Sr3Ag3Zn7Ga (space group P-1), intermediate pair
functional: MACE-MPA-0 (machine-learned potential)
defect–defect interaction energy (negative if attractive): 0.017 eV

Cd2HgS3 (space group Cmc21), (010) surface, 3.6 Å film
functional: TM
computed band-gap energy: 1.73 eV